First-principles data

| compound | symmetry | case | theory | remark | Seebeck coefficient at 300 K and a carrier concentration of 1e+18 cm⁻³ [μV/K] | Seebeck coefficient at 300 K and a carrier concentration of 1e+19 cm⁻³ [μV/K] | Seebeck coefficient at 300 K and a carrier concentration of 1e+20 cm⁻³ [μV/K] | Seebeck coefficient at 300 K and a carrier concentration of 1e+21 cm⁻³ [μV/K] |
|---|---|---|---|---|---|---|---|---|
| C3H12NNaO8P2 | P-1, No. 2 | holes | r²SCAN + spin-orbit coupling | The holes are so heavy that they may hop rather than move in bands, which the calculation assumes | 711 | 512 | 313 | 105 |